{"formula": "Cs4TeSe5", "sg": "Cm", "xc": "PW91", "remark": "doubtful: it includes the strain energy of another functional's geometry", "ΔE_mix vs. Cc Cs2Te3 and Cc Cs2Se3 [meV/atom]": -17.11}
{"formula": "Cs2TeSe2", "sg": "Cmc21", "xc": "PW91", "remark": "doubtful: it includes the strain energy of another functional's geometry", "ΔE_mix vs. Cc Cs2Te3 and Cc Cs2Se3 [meV/atom]": -35.23}